Computed values

crystal; space group; case; theory; remark; result
Rb6O2ClBr; Cmmm; -; PBEsol; -; formation energy from the elements -1.36 eV/atom
ordered Mg0.4Cd0.6Se0.6Te0.4; R3m, #160; biaxially strained by -1.5% in the (10-10) plane; HSE06; -; calculated band gap 1.21 eV
Ti4CoCu8Al3; P4/mmm; at 4 GPa; HSE06; doubtful: the cell isn't fully relaxed; "electronic DOS in a window of about ±0.4 eV centered on the Fermi energy 0.398 states/eV per atom; spin polarisation in the vicinity of the Fermi level 7.02 %; highest spin moment of any atom 2.320 Bohr magnetons"
ordered Ge0.5Sn0.5VC; I-4m2, #119; -; HSE06; -; "electronic DOS in a window of about ±0.2 eV centered on the Fermi energy 0.260 states/eV per atom; spin polarisation in the vicinity of the Fermi level 60.84 %; highest spin moment of any atom 1.593 Bohr magnetons"
Nb2SrO6; Pbcn, #60; -; MACE-MPA-0 (machine-learned potential); -; formation energy from the elements -2.95 eV/atom
TaNb11; Cmmm, #65; at a pressure of 6 GPa; r2SCAN+D3(BJ)-ATM; -; electronic DOS in a window of about ±0.4 eV centered on the Fermi energy 1.313 states/eV per atom
CoPt2Fe3Mn2; Pmm2, #25; -; r2SCAN; "doubtful: it relaxed to a cell whose proportions differ from the given one's by over 8%; without LO-TO splitting"; ω_max(Γ) 309 1/cm
AuCa2O2Cl; R-3m, #166; biaxially strained by +2% in the (0001) plane; rSCAN; -; "strain energy per atom 5.652 meV/atom; mean biaxial stress (tension positive) 2.455 GPa"
Mn6BSi2; P-62m, #189; NM calculation; rMS-RPBEl; -; "electronic DOS in a window of about ±0.2 eV centered on the Fermi energy 1.592 states/eV per atom; E − E_FM (FM-initialized reference) 254.4 meV per Mn atom"
Ru21B6Sn2; Fm-3m, #225; constrained to the Co21B6Sn2 lattice; r2SCAN; -; "mean distance to the closest neighbouring atom 2.126 Å; avg. 1NN shell distance (Ru site) 2.174 Å"
ordered Al0.625Ga0.375N; C222, #21; +0.75% [100] uniaxial strain; PBEsol; -; effective mass of electrons 0.33 m₀
Nb3Ti3Ge4; Amm2, #38; -; SevenNet-l3i5 (machine-learned potential); -; mean atomic volume 16.7 Å^3/atom
CoYF5; C2/c, #15; -; HSE06; -; calculated band gap 5.06 eV
Sn3Cu2AuPd6; Pmmm, #47; biaxially strained by -2.25% in the (010) plane; SevenNet-0 (machine-learned potential); -; "strain energy per atom 7.276 meV/atom; mean biaxial stress (tension positive) -3.345 GPa"
Al3Cu2NiZrSc2; Amm2, #38; -; HSE06; -; calculated band gap 0.00 eV
Hg2Cd4S3Se3; P3m1; +1.6% biaxial strain in the (0001) plane; r2SCAN; -; "strain energy per atom 3.566 meV/atom; mean biaxial stress (tension positive) 1.403 GPa"
InPd6Gd2; P-3m1, #164; -; HSE06; -; mean atomic volume 19.1 Å^3/atom
MoInNaF6; P312, #149; constrained to the NaInTiF6 lattice; optB86b-vdW; -; highest spin moment of any atom 1.703 Bohr magnetons
In3Au2Sc2; C2/m, #12; -; PET-MAD-S 1.6 (machine-learned potential); -; "G_Hill 13.17 GPa; Hill-averaged Young's modulus 37.46 GPa; VRH Poisson's ratio 0.422; longitudinal wave velocity of the polycrystalline aggregate 3.296 km s⁻¹; transverse acoustic velocity v_T in polycrystalline form 1.209 km s⁻¹; Debye temperature (elastic) 146.3 K"
LuHI2; P63/mmc, #194; -0.8% [11-20] uniaxial strain; rev-vdW-DF2; -; "strain energy per atom 0.445 meV/atom; σ (uniaxial, tension positive) -0.673 GPa"
CsCl-type BaS; -; at a pressure of 1.5 GPa; r2SCAN; -; effective mass of electrons 0.38 m₀
Sr2SeI2; R-3m, #166; -; PBEsol+D3(BJ); -; "C13 15.42 GPa; C33 35.62 GPa; C44 12.69 GPa; VRH Poisson's ratio 0.268"
Sc2S2Te; Immm, #71; -; PBEsol; -; formation energy from the elements -1.72 eV/atom
ordered WSe1.5Te0.5; P3m1, #156; -; r2SCAN+rVV10; -; "crystal density 9.245 g/cc; mean distance to the closest neighbouring atom 2.570 Å; a-axis lattice constant 3.362 Å; length of lattice vector c 13.44 Å; ⟨d_NN⟩ (W site, 6-fold coordination) 2.584 Å"